DFT results

- AcTaO4 (space group Cmc21): HSE06 calculated band gap 4.87 eV
- tetragonal Al8CoSr2 (space group P4/mmm, No. 123): G0W0@r2SCAN lifetime of electrons at 2 eV by G0W0 8.3 fs, inelastic mean free path of electrons at 2 eV by G0W0 4.5 nm, inelastic mean free path of electrons at 5 eV by G0W0 1.5 nm, lifetime of holes at 2 eV by G0W0 4.1 fs, inelastic mean free path of holes at 2 eV by G0W0 1.1 nm
- tetragonal Zn2TeSe (space group I-42d, No. 122): r2SCAN lattice thermal conductivity in its best direction at 300 K by the Boltzmann equation in r2SCAN 11.14 W/(m K)
- ε-V4Ag2O11 (space group C2/m, No. 12): perturbation theory (r2SCAN) electronic permittivity, as AMSET was given it 6.5